Simulation summary

Within DFT-HSE06, Y₂₁Se₁₃Cl in P3 is found to have a DOS within ~0.4 eV of EF of 0.567 states/eV per atom.
Co5Ni7B4 in P1 was studied in DFT-HSE06, where its DOS within ~0.4 eV of EF equals 0.207 states/eV per atom, its spin polarisation in the vicinity of the Fermi level equals 0.77 % and its maximum local spin moment equals 2.127 μB.